Computed values

Mg2SiO4 [Fd-3m]
functional: DFT-r2SCAN
phonon cutoff frequency: 976 cm-1
highest LO phonon frequency at Γ: 976 cm-1
centroid of the phonon DOS: 481 cm-1
TD derived from the average phonon frequency: 922 K
width of the widest forbidden frequency range between phonon bands: 163 cm-1
vibrational energy at 0 K: 89.4 meV atom⁻¹
observed: Debye temperature 904 K (spinel, 298 K, from elastic constants, from room-temperature elastic moduli)

Sr₃Ca₅Te₈ [R3̄m]
functional: r2SCAN+rVV10
phonon cutoff frequency: 219 cm-1
highest LO phonon frequency at Γ: 219 cm-1
centroid of the phonon DOS: 115 cm-1
TD derived from the average phonon frequency: 221 K
width of the widest forbidden frequency range between phonon bands: 0 cm-1
vibrational energy at 0 K: 21.4 meV atom⁻¹

Cu₂ZnSnTe₂Se₂ [Fmm2]
functional: r2SCAN+rVV10
remark: may be too low, without LO-TO splitting
phonon cutoff frequency: 223 cm-1

Er₃Ag₃Ga₈ [Immm]
functional: DFT-r2SCAN
phonon cutoff frequency: 253 cm-1
centroid of the phonon DOS: 128 cm-1
TD derived from the average phonon frequency: 246 K
width of the widest forbidden frequency range between phonon bands: 25 cm-1
vibrational energy at 0 K: 23.8 meV atom⁻¹
specific heat at constant volume at 298 K: 0.243 J/g·K

NiPtSi₂ [P2₁/m]
functional: DFT-r2SCAN
phonon cutoff frequency: 431 cm-1
centroid of the phonon DOS: 230 cm-1
TD derived from the average phonon frequency: 441 K
width of the widest forbidden frequency range between phonon bands: 0 cm-1
vibrational energy at 0 K: 42.7 meV atom⁻¹
specific heat at constant volume at 298 K: 0.286 J/g·K

BaSrHfZrO6 [P21]
functional: DFT-r2SCAN
phonon cutoff frequency: 810 cm-1
centroid of the phonon DOS: 288 cm-1
TD derived from the average phonon frequency: 552 K
width of the widest forbidden frequency range between phonon bands: 90 cm-1
vibrational energy at 0 K: 53.5 meV atom⁻¹
specific heat at constant volume at 298 K: 0.350 J/g·K

MgCd₂O₃ [Cc]
functional: DFT-r2SCAN
phonon cutoff frequency: 586 cm-1
highest LO phonon frequency at Γ: 586 cm-1
centroid of the phonon DOS: 305 cm-1
TD derived from the average phonon frequency: 585 K
width of the widest forbidden frequency range between phonon bands: 38 cm-1
vibrational energy at 0 K: 56.8 meV atom⁻¹

La3CuSnS7 [P63]
functional: DFT-r2SCAN
phonon cutoff frequency: 395 cm-1
highest LO phonon frequency at Γ: 395 cm-1
centroid of the phonon DOS: 185 cm-1
TD derived from the average phonon frequency: 354 K
width of the widest forbidden frequency range between phonon bands: 37 cm-1
vibrational energy at 0 K: 34.3 meV atom⁻¹

Zn₂MnO₃ [Cc]
functional: r2SCAN+U
phonon cutoff frequency: 550 cm-1
highest LO phonon frequency at Γ: 537 cm-1
centroid of the phonon DOS: 311 cm-1
TD derived from the average phonon frequency: 596 K
width of the widest forbidden frequency range between phonon bands: 120 cm-1
vibrational energy at 0 K: 57.8 meV atom⁻¹

Fe₃ZnC [R3̄m]
functional: DFT-r2SCAN
phonon cutoff frequency: 747 cm-1
centroid of the phonon DOS: 291 cm-1
TD derived from the average phonon frequency: 558 K
width of the widest forbidden frequency range between phonon bands: 245 cm-1
vibrational energy at 0 K: 54.1 meV atom⁻¹
specific heat at constant volume at 298 K: 0.421 J/g·K

AgAsF₆ [R3̄]
functional: DFT-r2SCAN
phonon cutoff frequency: 730 cm-1
highest LO phonon frequency at Γ: 728 cm-1
centroid of the phonon DOS: 307 cm-1
TD derived from the average phonon frequency: 590 K
width of the widest forbidden frequency range between phonon bands: 143 cm-1
vibrational energy at 0 K: 57.2 meV atom⁻¹

Cu2CdSnSe2S2 [C2]
functional: DFT-r2SCAN
remark: may be too low, without LO-TO splitting
phonon cutoff frequency: 331 cm-1